Simulation summary

Task: estimate the r2SCAN+rVV10 result for CrSnTe2 (R-3m).
Answer: atomic volume 27.1 Å³ per atom